| Crystal | Space group | Theory | Formation energy [eV per atom] |
|---|---|---|---|
| Rh₇Er₄Sb₆ | Im3̄m, no. 229 | r2SCAN | -1.0 |
| VFr₂Br₆ | I4/mmm, no. 139 | r2SCAN+U+rVV10 | -1.4 |